According to RPBE, monoclinic Ga2AlP3 in Cm (remark: doubtful: it includes the strain energy of another functional's geometry) has a relative energy vs. the Cmc21 ordering with 44% heteroatomic pairs of -0.092 meV atom⁻¹.